First-principles data

formula, symmetry, theory, remark, spin moment of manganese [μ_B]
Mn₂ZnAs₂, No. 164, DFT (LDA), it relaxed far from the starting structure, 0.40
Sm₂Mn₃Sb₄S₁₂, No. 12, BEEF-vdW, 4f moments left out, 4.20